V (Im-3m), H–vacancy complex, H next to 5 V | r²SCAN (remark: run without spin, though r2SCAN would give the crystal moments) | closest H-V contact: 1.79 Å | H offset from the closest perfect-lattice V position (a vacancy): 1.29 Å